Calculated properties

Task: estimate the DFT-PBEsol result for a (11-20) slab of V2CO (space group R-3m) (8.8 Å thick layer).
Answer: surface energy per unit area 2.53 J m-2

Q: What does DFT-PBEsol give for Cl incorporated on the C sublattice (Cl_{C}) (next to 2 Nb and 4 Ta) in TaNbC (space group P2/m) (+1% biaxial strain in the (001) plane ({10-10} of the parent hexagonal lattice), 12.5% Cl doping)?
A: The lattice parameter along the a axis is 4.981 Å, the unit-cell parameter b is 3.133 Å, the cell parameter along the c axis is 5.426 Å, the doped-site bond distance d_avg, averaged over the 6 nearest neighbours is 2.361 Å and the volumetric strain based on volume per atom is 1.744 %.